the zirconium niobium molybdenum nitride ZrNbMoN3 [P6_322] was studied in DFT (PBEsol), where its V/N equals 10.8 A^3/atom.